DFT results

Compound, Theory, Remark, Thermodynamic threshold energy at 0 K [eV]
dissociative ionization of gaseous RuO2(OH)2 to RuO2(OH)⁺ + OH + 2e⁻ by electron impact, r2SCAN-D4//ωB97X-D3(BJ), not checked against measurements, 12.87
YO⁺ formation from gas-phase YOCl (e⁻ + YOCl → YO⁺ + Cl + 2e⁻), B2GP-PLYP-D3(BJ)//ωB97X-D3(BJ), not checked against measurements, 10.79